Calculations on SbP3O4F4 [P1] with RS-DDH yield a calculated direct band gap of 6.162 eV. With r2SCAN+D3(BJ)-ATM, we obtain for Rb2TlInO4 [P2/m] a calculated direct band gap of 1.927 eV. With HSE06, we obtain for MgBe2N2 [P-3m1] a calculated direct band gap of 6.575 eV. Calculations on glaserite-type K₃YV₂O₈ (on the lattice of K3ScV2O8) with DSH yield a calculated direct band gap of 7.351 eV.